First-principles data

At the r2SCAN level, cubic zinc telluride (ZnTe) [No. 216] (in shear on (111) along [11-2], other stresses relaxed) shows a shortest interatomic distance d(Zn–Te) at the highest stress for pairs that were neighbours before straining of 2.62 angstrom and a largest separation of initially neighbouring zinc and tellurium atoms at the highest stress reached of 2.85 angstrom.